Computed values

Formula & Case & Method & Density of states within about 0.2 eV of the Fermi level [states/eV per atom] & Mean Fermi velocity [10⁵ m/s] \\
\hline
AlB2-type niobium diboride & +0.5% [1$\bar{1}$00] uniaxial strain & WC & 0.341 & 8.133 \\